| crystal | case | method | remark | result |
|---|---|---|---|---|
| migration of the O atom from a deeper site toward the Si-terminated (021) surface of ZrSi2 | axes c < a < b, 1.6 O atoms/nm², from its most stable site up to 2.58 Å deep to that on the surface | RPBE on rescaled rev-vdW-DF2 geometries | not checked against measurements; a lower route may have been missed | energy barrier for the entire pathway, neglecting zero-point vibrational energy 0.88 eV |
| β-Si3N4(0001) with 6.0 NH2 and 6.0 NH per nm² | reaction N-H* + N-Ga(NH2)2* → (N)2Ga(NH2)* + NH3 (condensation; following N-H* + GaMe3 → N-GaMe2* + CH4 and then N-GaMe2* + NH3 → N-GaMe(NH2)* + CH4 and then N-GaMe(NH2)* + NH3 → N-Ga(NH2)2* + CH4; the grafted Ga is bonded to one N and one NH2 of the surface), 1.50 nm² cell | rev-vdW-DF2//r2SCAN+rVV10 | not checked against measurements; a higher saddle may lie on the way; the path ends above the lowest product, and the step's own rise may be far lower; the saddle covers only part of the step | overall E_a (max. rise from any state to a later state, incl. desorption) 0.88 eV |
| OH-terminated anatase TiO2(001) with 4.7 terminal OH groups per nm² | reaction O-H* + MgCp2 → O-Mg(C5H5)* + CpH (first ligand exchange), 1.28 nm² cell | RPBE//r2SCAN+rVV10 | r2SCAN+rVV10 missed its lab check on barriers; the path ends above the lowest product, and the step's own rise may be far lower | effective energy barrier including the desorption step (largest climb from any state to any later state) 0.77 eV |
| F-covered GaN(0001) having three F atoms for each four uppermost Ga | ligand transfer F* + Hacac → acac* + HF, which hands acac to a top Ga atom (originally bonded to 3 N and 3 F), 1.40 nm² cell | HSE06-D3(BJ)//r2SCAN+rVV10 | r2SCAN+rVV10 missed its lab check on barriers; a higher saddle may lie on the way; a more strongly bound state lies off this path; other bonds change too; the barrier may be largely the molecule's release from another site; the polar slab has an unscreened field | overall activation barrier including product desorption (maximum energy increase from any state to a subsequent one) 1.31 eV |
| aminated monoclinic HfO2 (001), bearing 3.8 bridging NH2 per nm² and 3.8 bridging OH per nm² | etch step *Hf + *OH + HF(g) + NH3(g) → *Hf-F + H2O(g) + NH3(g) (HF turning OH into H2O, with NH3 as the proton's relay), 1.06 nm² cell | ωB97M-V//r2SCAN+rVV10 | not checked against measurements; a higher saddle may lie on the way; other bonds change too; the barrier may be largely the molecule's release from another site; the path doesn't form the gaseous product; the surface is metastable, as it has a lower form | overall activation barrier including product desorption (maximum energy increase from any state to a subsequent one) 1.57 eV |
| six-coordinate site of α-AlF3(01-12) | ligand transfer F* + HCl → Cl* + HF, which hands Cl to a top Al atom (originally bonded to 6 F), 1.92 nm² cell | r2SCAN+rVV10 | this method missed its lab check on barriers; a higher saddle may lie on the way; a lower path may exist; a more strongly bound state lies off this path; the barrier may be largely the molecule's release from another site; the saddle may be that of another motion | overall activation barrier including product desorption (maximum energy increase from any state to a subsequent one) 1.50 eV |
| migration of the H atom deeper into Mo at its (111) surface | 1.9 H atoms/nm², from its most stable site up to 2.15 Å deep to that 2.15 to 4.3 Å deep | BEEF-vdW on rescaled rev-vdW-DF2 geometries | the same calculation in rev-vdW-DF2 missed its lab check | energy barrier for the entire pathway, neglecting zero-point vibrational energy 0.21 eV |
| fluorinated bixbyite In2O3(111), with 3.4 F per nm² | ligand transfer F* + SiCl2(CH3)2 → Cl* + SiFCl(CH3)2, which hands Cl to a top In atom (originally bonded to 3 O and 3 F), 1.78 nm² cell | RPBE//r2SCAN+rVV10 | r2SCAN+rVV10 missed its lab check on barriers; a more strongly bound state lies off this path; the reagent may bind far more strongly at the surface's O | overall activation barrier including product desorption (maximum energy increase from any state to a subsequent one) 1.69 eV |
| (10-10) surface of fluorinated wurtzite-type ZnO, 11.9 F atoms/nm² | ligand transfer F* + BCl3 → Cl* + BFCl2, which hands Cl to a top Zn atom (originally bonded to 4 F and 1 O; already with 1 Cl in place of as many F), 1.34 nm² cell | rev-vdW-DF2//r2SCAN+rVV10 | r2SCAN+rVV10 missed its lab check on barriers; a barrierless path may exist; a more strongly bound state lies off this path; the saddle covers only part of the step; the surface is metastable, as it has a lower form | overall activation barrier including product desorption (maximum energy increase from any state to a subsequent one) 0.28 eV |
| OH-terminated α-cristobalite SiO2(101), 4.9 single SiOH/nm² | reaction O-SiH2(NEt2)* + OH → O-SiH2(OH)* + NEt2 (ligand's substitution by a radical; following O-H* + SiH2(NEt2)2 → O-SiH2(NEt2)* + HNEt2; the grafted Si is bonded to one O of the surface), 1.63 nm² cell | HSE06-D3(BJ)//r2SCAN+rVV10 | not checked against measurements; no saddle was found | effective energy barrier including the desorption step (largest climb from any state to any later state) 0.79 eV |
| inward fluorine diffusion at MoSi2(112) (tetragonal phase, Si-terminated) | the most weakly bound atom of an adsorbed layer of 4.8 F atoms/nm² (4 per cell), with the others left on the surface, from its most stable site on the surface to that up to 2.15 Å deep | r2SCAN+rVV10 on rescaled rev-vdW-DF2 geometries | not checked against measurements; the highest saddle may be that of a move along the surface; the saddle leads to a state with a displaced host atom | energy barrier for the entire pathway, neglecting zero-point vibrational energy 5.07 eV |
| F-terminated α-Al2O3(0001) (10.2 F/nm²) | ligand transfer F* + B(CH3)3 → CH3* + BF(CH3)2, which hands CH3 to a top Al atom (originally bonded to 2 O and 2 F), 1.37 nm² cell | RPBE//r2SCAN+rVV10 | r2SCAN+rVV10 missed its lab check on barriers; a more strongly bound state lies off this path; the starting site has a lower form | overall activation barrier including product desorption (maximum energy increase from any state to a subsequent one) 0.94 eV |